Calculated properties

Sr3SiO (Imma, #74)
functional: MACE-MPA-0 (machine-learned potential)
ΔH_f: -1.38 eV/atom

V5W3Pd4 (I4mm)
functional: vdW-DF2
remark: doubtful: it includes the strain energy of another functional's geometry
ΔH_f: 0.07 eV/atom

In2Te5(I)
functional: r²SCAN+SOC
remark: doubtful: it includes the strain energy of another functional's geometry
ΔH_f: -0.32 eV/atom
experimental value: In2Te5 (phase not stated): formation enthalpy -175.3 kJ/mol (298.15 K)

In4SeS3, isolated sheet
functional: rSCAN
remark: doubtful: it includes the strain energy of another functional's geometry
ΔH_f: -0.70 eV/atom